* GaAs (001) (clean, c(4x4) alpha phase), neutral Sb atom on As's site, 1.28 nm² supercell: RPBE//r2SCAN+rVV10 (remark: r2SCAN+rVV10 missed its lab check) segregation energy from the eighth atomic layer to the top atomic layer (negative if favourable) -0.68 eV, segregation energy from the eighth atomic layer to the second atomic layer (a fourfold site) (negative if favourable) -0.12 eV, segregation energy from the eighth atomic layer to the second atomic layer (a fourfold site next to two anions) (negative if favourable) -0.42 eV, segregation energy from the eighth atomic layer to the second atomic layer (a threefold site) (negative if favourable) -0.33 eV, segregation energy from the eighth atomic layer to the second atomic layer (a threefold site next to one anion) (negative if favourable) -0.47 eV, segregation energy from the eighth atomic layer to the fourth atomic layer (negative if favourable) -0.10 eV